DFT results

compound  symmetry  case  theory  remark  highest zone-center phonon frequency [cm-1]
rhombohedral In3AlP3Bi  R3m, no. 160  -  PET-OMAD-S (machine-learned potential)  without LO-TO splitting  369
orthorhombic Sn3Si2Ge  Imm2, no. 44  -1.5% biaxial strain in the (001) plane  GFN1-xTB (tight binding)  without LO-TO splitting  400